DFT results

At the PBEsol level, Hf3TiSi2Ge2 (Fmmm) (remark: doubtful: the cell and its end members may not have kept one structure) shows a formation energy referenced to the Pmmm phases of Ti2SiGe and Hf2SiGe of 16.75 meV/atom.